With r2SCAN, we obtain for 4H-germanium (P6_3/mmc, #194) (-2.4% [11-20] uniaxial strain) a calculated min. direct gap of 0.262 eV. With PBEsol, we obtain for MnGa intermetallic (P2_13, #198) (cell parameters taken from MnSi) a lowest ω_opt(Γ) (< 0 if imaginary) of 112.2 cm^-1. With BEEF-vdW, we obtain for TiAu3 (Fmmm) a D(E) averaged from about 0.4 eV below to about 0.4 eV above EF of 0.822 states/eV per atom. Calculations on NiAs-type chromium(II) selenide (P6_3/mmc, #194) with BEEF-vdW (remark: not the ground state) yield a net magnetic moment μ of 2.00 μB per atom.